Calculated properties

ordered InSb₀.₂₅P₀.₇₅ (Cm) by r²SCANh (remark: doubtful: it includes the strain energy of another functional's geometry) -> ΔH_mix relative to InSb (P63mc) and InP (P63mc) 48.81 meV per atom